Simulation summary

α-cristobalite SiO2(101) with 4.9 single silanols per nm², band of the bend of OH bonded to Si (mixed with the motion of the slab's own bonds; the higher in wavenumber of 2 such; one mode per cell) at the reacting site before the step O-H* + Si(nPr)Cl3 → O-Si(nPr)Cl2* + HCl, 1.6 nm² cell; GGA-PBEsol (remark: such values missed their lab check in r2SCAN+rVV10); harmonic wavenumber 990 cm-1